Calculated properties

r2SCAN+rVV10 run on HgSe in P6_3/m, no. 176 finished: Hg-5d N(E_F) per eV per Hg atom = 0.002, Se-4p N(E_F) per eV per Se atom = 0.013
DFT (r2SCAN) run on Ba2CaP2O8 in C2/m, no. 12 finished: energy above hull (E_hull) = 60 meV per atom, cohesive energy per atom = 5.83 eV per atom, ρ = 3.76 g/cc
DFT (r2SCAN) run on CdIn2I2Cl2 in C2/m finished: r2SCAN band gap before spin-orbit correction = 2.34 eV
DFT (r2SCAN) run on Ir5MnSc2B2 in P4/mbm, no. 127 finished: principal EFG component V_zz at the Sc site = -0.91 ×10²¹ V/m², (V_xx − V_yy)/V_zz at the Sc site = 0.23, absolute value of eQV_zz/h at the scandium nucleus = 4.82 MHz, Sc NQR frequency ν_NQR (highest line) = 1.03 MHz, principal EFG component V_zz at the Mn site = 0.53 ×10²¹ V/m², (V_xx − V_yy)/V_zz at the Mn site = 0.00
hybrid DFT (HSE06) run on InPSeS3 in P1, no. 1 finished: computed minimum vertical gap between the valence and conduction bands = 3.26 eV, computed band-gap energy (incl. SOC) = 3.09 eV
DFT (r2SCAN) run on Sr2Pd3Ga in P63/mmc finished: average partial charge on strontium by Bader partitioning = 1.28 e, average partial charge on palladium by Bader partitioning = -0.85 e, average partial charge on gallium by Bader partitioning = 0.00 e
DFT (r2SCAN) run on Zn4AuAg in C2/m, no. 12 finished: 400–700 nm absorption cross section per volume of a sphere in water in the small-particle limit = 11 μm²/μm³, 700–1350 nm absorption cross section per volume of a sphere in water in the small-particle limit = 2.6 μm²/μm³
r2SCAN + SOC run on PbCaBr4 in C2/m, no. 12 finished: SOC-induced valence-band spin splitting = 0.00 meV, valence-band spin-splitting constant = 0.00 eV Å, conduction-electron spin splitting = 0.00 meV, conduction-band spin-splitting coefficient α = 0.00 eV Å
DFT (r2SCAN) run on Rh2MgSb in Fm-3m, no. 225 finished: unscreened plasma frequency = 4.91 eV, r.m.s. Fermi speed = 5.41 ×10⁵ m/s, λ × ρ_0 = 12.1 ×10⁻¹⁶ Ω m², transport spin polarisation = 53 %
DFT (r2SCAN) run on Sn3CoY in Cmmm, no. 65 finished: volume per atom = 23.1 Å^3/atom
r2SCAN+rVV10 run on ULiRbSe3 in Cmcm, no. 63 finished: net spin moment = 0.00 μB/atom
DFT (r2SCAN) run on Sr2Ru2Ge2C in C2/m finished: Sr-4d N(E_F) per eV per Sr atom = 0.24, Ru-4d N(E_F) per eV per Ru atom = 0.44, Ge-4s N(E_F) per eV per Ge atom = 0.029, Ge-4p N(E_F) per eV per Ge atom = 0.24, C-2p N(E_F) per eV per C atom = 0.14
DFT (r2SCAN) run on ScTiFe2 in P4/mmm finished: resistivity–mean free path product along the worst axis = 13.5 ×10⁻¹⁶ Ω m², transport spin polarisation = 39 %
DFT (r2SCAN) run on RbCoNpN3 in P-1 finished: energy above hull (E_hull) = 42 meV per atom, cohesive energy per atom = 4.71 eV per atom, ρ = 6.58 g/cc, energy of formation including the spin-orbit interaction = -0.698 eV per atom
DFT (r2SCAN) run on NiCr3B3 in Cmcm, no. 63 finished: computed band-gap energy = 0.00 eV
DFT (r2SCAN) run on Mg7Ba6 in R-3m, no. 166 finished: volume dependence of the magnetic moment, ∂ln m/∂ln V = 2.59, bulk modulus −V(∂P/∂V) = 16.2 GPa